Calculated properties

HNMe2 adsorbed on AlN(10-10), with one F on each top Al and one H on each top N, 1.08 intact molecules per nm² by r2SCAN+rVV10 => Bader charge on the adsorbate (net, positive for electron loss) 0.10 e, change in vacuum level on adsorption -0.79 eV
a-GaZnO (Ga:Zn = 1:2), Zn atom (bonded to 4 O at 1.89 to 2.04 Å), quenched structure 6, no defects by r2SCAN with semicore states (remark: such values missed their lab check; a learned potential made the glass) => C_Q (e²qQ/h) of ⁶⁷Zn -21.3 MHz
a-SiO₂ on a-InGaZnO₄, Ga atom (bonded to 4 O at 1.81 to 2.05 Å and 1 Cl at 2.39 Å; bonded to the added Cl; 2.4 Å into the amorphous InGaZnO4 from the interface) at an O vacancy with added Cl (charge +1; 3.3 Å into the amorphous InGaZnO4 from the interface) in a stack by PBEsol ΔSCF on HSE06 geometries (remark: atoms' shifts narrowly missed their lab check; one small model of the interface; includes a wider rearrangement of the stack) => Ga 2p binding energy shift with respect to the same atom without the defect 0.52 eV, initial-state part of the defect-induced Ga 2p BE shift (same atom, with vs. without the defect) 0.62 eV, final-state contribution to the Ga 2p core-level shift relative to the same atom without the defect -0.10 eV
the aqueous cleavage of the Ge-O bond of Ge(OH)3-OH by HF with H3O⁺, 3 further explicit waters, etchant at 1 mol/L, its parts already together, associative path by r2SCAN-D4/SMD//B3LYP-D4 (remark: this method missed its lab check) => complexation free energy at 25 °C (reactant complex minus separated reactants) 16.8 kJ/mol, ΔG_TS1 vs. isolated reactants (Ge–F bond making plus 2 H transfers, T = 25 °C) 26.5 kJ/mol, relative Gibbs energy of the intermediate adduct (25 °C, separated reactants taken as zero) -2.4 kJ/mol, free energy of the second transition state (Ge–O bond breaking) relative to the isolated reactants at 25 °C 19.9 kJ/mol, ΔGPC relative to isolated reactants (T = 25 °C) 5.8 kJ/mol
polar orthorhombic (Pca21) HfO₂ with Gd on 6.25% of the cation sites and F on 3.12% of the anion sites, stress-free, single Hf₃₀Gd₂O₆₂F₂ special quasirandom structure, collective polarization reversal through the nonpolar tetragonal intermediate by r2SCAN+rVV10 (remark: the tetragonal structure is distorted) => average anion displacement relative to the cations 0.560 Å, average dynamical charge per anion along the switching path -1.88 e
zinc-blende SiGe (space group F-43m), interstitial H next to interstitial O, an ordered alloy, net spin 0 μB at charge +1 and 1 μB at charge 0, in a metastable form at charge 0 by HISS (remark: one charge is never the lowest (negative U); one charge would lose its carrier to a band; depends on the cell's size; such values missed their lab check) => vertical transition energy for radiative hole capture, initial charge state 0 1.34 eV
1T-HfS₂, Mn interstitial defect (Mnᵢ), growth conditions chosen to minimise the dopant's formation energy, Mn chemical potential -0.48 eV referenced to the element by r2SCAN+rVV10 with HSE06 band edges (remark: a lower state may be missing; not converged with the cell's size; not checked against measurements) => E_form at the VBM (q = +4) -2.69 eV
gas-phase oxidative-addition pathway from RhCl(PF₃) + H₂S to RhH(SH)Cl(PF₃) by ωB97X-D3(BJ) => distance in the product between the formerly bonded S and H atoms 2.67 Å, MBO of the broken S–H bond in the product 0.03, interatomic distance R(Rh-S) of the newly created bond in the product 2.28 Å, BO_Mayer(Rh–S) of the new bond in the product 1.00, interatomic distance R(Rh-H) of the newly created bond in the product 1.50 Å, BO_Mayer(Rh–H) of the new bond in the product 0.91
HBr/Si(100) at a coverage of 3.4 HBr per nm² (starting from the clean p(2×2) buckled-dimer surface), recoil ejection of SiBr from the surface, COM kick to SiBr along the outward normal, 3 Si-Si bonds to slab, group's Si at depth 2.07 Å from topmost atom, A_cell = 1.18 nm², T = 0 K by r2SCAN molecular dynamics (remark: not checked against measurements; it's so stretched that it may come apart) => estimated residual outward kinetic energy of SiBr after escape, for a recoil energy of 19.03 eV 7.70 eV
a-Al₂O₃ on a-SiO₂, O atom (bonded to 2 Si at 1.62 to 1.63 Å with an angle of 136°; 4.8 Å from the defect's centre; 2.6 Å into the amorphous SiO2 from the interface) at an O vacancy (charge 0; 4.8 Å into the amorphous SiO2 from the interface) in a stack by PBEsol ΔSCF on HSE06 geometries (remark: atoms' shifts narrowly missed their lab check; one small model of the interface) => O 1s binding energy shift with respect to the same atom without the defect -0.06 eV, initial-state part of the defect-induced O 1s BE shift (same atom, with vs. without the defect) -0.02 eV, final-state contribution to the O 1s core-level shift relative to the same atom without the defect -0.04 eV
a-InZnO (In:Zn = 1:3), Zn atom (bonded to 4 O; 3.81 Å from the defect) at an O vacancy (charge 0; the missing O was bonded to 1 In and 3 Zn; nearest metals Zn at 1.5 Å, Zn at 1.5 Å, In at 2.1 Å, Zn at 2.5 Å and Zn at 3.0 Å) by LAK on r2SCAN geometries (remark: such values missed their lab check; a learned potential made the glass; it may ionize in a larger cell) => C_Q (e²qQ/h) of ⁶⁷Zn -22.7 MHz
a free-standing (001) film of 6 cation layers cut from tetragonal (P42/nmc) Hf0.5Zr0.5O2, indexed on a 3.6 × 3.6 × 5.2 Å cell, Hf and Zr in alternate planes, with 4 H2O taken up on each face per 26 Å² cell by r2SCAN+rVV10 (remark: not checked against measurements; it may have no barrier to the lower form; some molecules are loosely bound and turn easily; sensitive to the arrangement of H; only metastable; the k-mesh can miss a band edge) => depth of the valence band maximum below the higher of the two surface vacuum levels 7.49 eV, E_vac − E_VBM at the surface with the lower E_vac 7.40 eV, higher-vacuum-level-side electron affinity 2.73 eV, lower-vacuum-level-side electron affinity 2.64 eV
[Fe(C₂H₄NO₂)₃](aq), distorted octahedral, sextet, ligand bound by 3 amine N and 3 carboxyl O; ligand, in any protonation state: glycinate by B3LYP-D4/C-PCM with no outer waters => highest harmonic vibrational frequency 3550 1/cm
SiO₂/Si₀.₇₅Ge₀.₂₅(001) stack with the Si₀.₇₅Ge₀.₂₅ coherently strained to silicon, Si atom (bonded to 3 O at 1.63 to 1.65 Å and 1 Si at 2.52 Å; 1.3 Å from the defect's centre; 4.7 Å into the amorphous SiO2 from the interface) at an O vacancy (charge 0; 5.6 Å into the amorphous SiO2 from the interface) in a stack by PBEsol ΔSCF on HSE06 geometries (remark: atoms' shifts narrowly missed their lab check; one small model of the interface; the alloy is an ordered stand-in; the frozen core made Si's shifts 12% too large in test molecules) => Si 2p binding energy shift with respect to the same atom without the defect -0.59 eV, initial-state part of the defect-induced Si 2p BE shift (same atom, with vs. without the defect) -0.04 eV, final-state contribution to the Si 2p core-level shift relative to the same atom without the defect -0.55 eV
transition state in the aqueous cleavage of the Si-O bond of Si(C(CH3)3)(CH3)2-OSiH3 (a cluster model of a silylated oxide or low-k film) by HF, 3 further explicit waters, etchant at 1 mol/L, direct path with no adduct; at this point: Si-F forms, Si-O breaks and 4 H transfers by ωB97M-V/SMD//B3LYP-D4 => Wiberg index of the scissile Si–O bond to the leaving group 0.42, IAO charge on the central Si atom 1.49 e, leaving O atom charge (IAO) -1.00 e, Wiberg index for the partially formed Si-F bond 0.36
rhombohedral BaO₃Ti (space group R3m, no. 160), Ba-site Pd (Pd_Ba) by G₀W₀@r2SCAN + r2SCAN relaxation energies (remark: less sure for a partly filled d or f shell; the host's gap is unsure; a doubtful quasiparticle; not converged with the cell's size; not checked against measurements) => (1-/2-) double acceptor level above the valence band 3.77 eV
amorphous In-Ga-Zn-O (In:Ga:Zn = 2:1:3), O atom (of a hydroxyl; neighbours In at 2.12 Å (which has 4 O), In at 2.32 Å (5 O), In at 2.60 Å (6 O); H at 0.973 Å; 0.97 Å from the defect) at interstitial H (charge +1; as a hydroxyl; nearest metals In at 2.5 Å, In at 2.7 Å, In at 2.8 Å, Zn at 2.9 Å and Zn at 3.1 Å), 1 eV smearing, energy calibration from the experimental ZnO peak position by r2SCAN with half a core hole (remark: not checked against measurements; a learned potential made the glass) => X-ray absorption cross-section σ at O K-edge peak 1 of 2 0.91 Mb, X-ray absorption cross-section σ at the 2nd of 2 O K-edge peaks 1.52 Mb
ferroelectric o-phase (Pca21) Hf₀.₅Zr₀.₅O₂ (001) layer between two grounded Ti-terminated TiN (111) contacts, 8 cation planes thick, ordered alloy, rock-salt TiN strained to fit the film, abrupt single-domain model, polarization counted from cubic fluorite, with 1/2 O removed and 1/2 F added for each outermost cation at its top interface, polarized toward the top interface, planes counted from the interface that the polarization points away from by r2SCAN+rVV10 (remark: not checked against measurements) => Bader charge averaged over the cations in cation plane 7 2.63 e, Bader charge averaged over the cations in cation plane 8 1.76 e
the gas-phase addition WOF4 + SiH3N(CH3)2 → W(N(CH3)2)(SiH3O)F4 by ωB97X-D3(BJ) => Hirshfeld stockholder charge of the first reactant's tungsten atom 1.01 e, r(Si-N) for the reacting bond of reactant 2 1.72 Å, Mayer bond index for the Si-N bond that reacts in the second reactant 1.11, Hirshfeld partial charge on the Si atom of the second reactant 0.34 e
reaction Ni(CH2CHCH2)(Cp)* → Ni(Cp)* + CH2CHCH2* on Al/Ni-terminated NiAl(110) precovered with 4.3 C2H5 per nm², simulation cell of 0.94 nm² in the surface plane by rev-vdW-DF2 (remark: the layer rearranges into a higher form than its reference, and a lower one may exist; DFT didn't follow the whole path) => length of the breaking Ni-C bond in the transition state 2.72 Å, TS imaginary mode frequency with a frozen slab (absolute value) 24 1/cm, Bader charge on the adsorbate in the transition state (net) -1.15 e, ZPE difference between transition state and initial state -0.09 eV
amorphous In-Ga-Zn-O (In:Ga:Zn = 1:2:1), O atom (bonded to 2 In and 2 Zn; 3.66 Å from the defect) at an O vacancy (charge +2; the missing O was bonded to 2 Ga and 1 Zn; nearest metals Zn at 2.1 Å, Ga at 2.3 Å, Ga at 2.9 Å, Ga at 3.0 Å and Zn at 3.7 Å) by LAK on r2SCAN geometries (remark: such values missed their lab check; a learned potential made the glass) => NQCC C_Q for ¹⁷O -3.84 MHz
Ta impurity at the Σ9 (114)[1-10] symmetric tilt grain boundary in face-centered cubic Cu, site of lowest segregation energy, one solute atom per 1.08 nm² by DFT (r2SCAN) => r_min(Ta–Cu) measured from the solute 2.59 Å, QTAIM charge of the Ta solute 1.21 e, Voronoi polyhedral volume of the Ta solute atom 13.3 Å^3
reaction Rh(CH2CHCHCH2)(Cp)* → Rh(Cp)* + CH2CHCHCH2* on Rh(211) precovered with 11.2 H per nm², simulation cell of 1.78 nm² in the surface plane by harmonic transition-state theory on rev-vdW-DF2 (remark: this method missed its lab check on clean surfaces' barriers; may be too fast, as any rise to the separated fragments isn't counted) => log₁₀ of the forward rate constant kf (s⁻¹) at 200 °C 12.7, log₁₀ of the forward rate constant kf (s⁻¹) at 300 °C 12.8, log₁₀ of the forward rate constant kf (s⁻¹) at 400 °C 12.9, log10(reaction probability per collision from the gas) at 300 °C, site blocking by the layer ignored 0.0
SiO₂/Si(111), Si atom (bonded to 4 O at 1.59 to 1.64 Å; 4.0 Å from the defect's centre; 2.2 Å into the amorphous SiO2 from the interface) at an O dangling bond (backed by one Si) (charge 0; spin moment 1 μB; 4.2 Å into the amorphous SiO2 from the interface) in a stack by hybrid DFT (HSE06) (remark: one small model of the interface; atoms move off their sites; the defect has rebonded away from its first site) => ground-state Si partial charge from intrinsic atomic orbitals 1.84 e
Ge-I, F-As pair (Fᵢ–As_Ge), at the measured lattice, charge 0, C3v symmetry, local vibrational mode: the only one, mainly a stretch of Ge-F by hybrid DFT (HSE06) (remark: the cell may be too small) => vibrational wavenumber in the harmonic approximation using a cell with 64 sites and a single k point 337 1/cm
α-cristobalite SiO2(101) with 4.9 single silanols per nm², gain peak (mostly the O-H stretch of weakly hydrogen-bonded OH bonded to Si; the lower in wavenumber of 2 such) in the infrared difference spectrum (after less before, reacting groups only, field normal to the surface, 20 cm-1 line width) of the step O-H* + BCl3 → O-BCl2* + HCl, 1.6 nm² cell by r2SCAN+rVV10 (remark: such values missed their lab check in r2SCAN+rVV10; the product may have lower forms) => harmonic frequency ω 3689 1/cm
bond-breaking step Al(C₂H₅)₂* → Al(C₂H₅)* + C₂H₅* on η2-CuAl(001) (b < c < a) terminated in Al/Cu by rev-vdW-DF2 => length of the breaking Al-C bond in the transition state 3.46 Å, TS imaginary mode frequency with a frozen slab (absolute value) 40 1/cm, ZPE difference between transition state and initial state -0.02 eV
hexagonal NbSi₂ (space group P6₂22, no. 180), Fe interstitial defect (Feᵢ) by RPBE on r2SCAN geometries => atomic magnetic moment of iron 0.26 Bohr magnetons
ferroelectric o-phase (Pca21) Hf₀.₅Zr₀.₅O₂ (001) layer between two grounded Ta-terminated TaN (111) contacts, 8 cation planes thick, ordered alloy, rock-salt TaN strained to fit the film, abrupt single-domain model, polarization counted from cubic fluorite, with 1/2 O removed and 1/2 N added for each outermost cation at its top interface by LDA on r2SCAN+rVV10 geometries (remark: not checked against measurements; an electrode reconstructed; a band edge is near the Fermi level in r2SCAN+rVV10, so carriers may spill into the film; electrons in the film probably pin an interface's barrier; such voltages were far off in lab checks, mostly with the wrong sign) => V_built-in (top-electrode minus bottom-electrode electron barrier, zero electric displacement) -0.49 V
c-BN, vacancy-Si pair (Va_B–Si_B), charge +1, spin 3/2, about Cs symmetry, nucleus: N with 3 B at 1.52 to 1.53 Å, 2.85 Å from the atom with the most spin, mean of 2 alike by hybrid DFT (HSE06) => principal component of A(¹⁴N) with the smallest absolute value 3.24 MHz, ¹⁴N principal hyperfine coupling constant (middle by magnitude) 3.28 MHz, A(¹⁴N) principal value (largest in magnitude) 39.8 MHz, core polarisation term of the ¹⁴N isotropic HFCC -12.2 MHz
cubic Al₂Pt (space group Fm-3m, no. 225), Pt-site Na (Na_Pt) by DFT (r2SCAN) => Na Bader charge 0.77 e, atomic magnetic moment of sodium 0 Bohr magnetons, relaxation volume 8.0 Å^3, minimum Na-Al distance 2.87 Å, minimum Na-Pt distance 2.95 Å
precursor complex in the gas-phase ligand metathesis of BCl(CH₃)₂ with Al(CH₃)₃ giving B(CH₃)₃ and Al(CH₃)₂Cl, 2S+1 = 1 by ωB97X-D3(BJ) => distance between the B and Cl atoms whose bond is broken in the reaction 1.82 Å, Mayer bond order (MBO) of the B–Cl bond cleaved during the reaction 1.07, distance between the Al and C atoms whose bond is broken in the reaction 1.97 Å, Mayer bond order (MBO) of the Al–C bond cleaved during the reaction 1.00, r(B–C) for the bond made in the reaction 3.02 Å, boron-carbon bond order from Mayer analysis for the bond that the reaction forms 0.06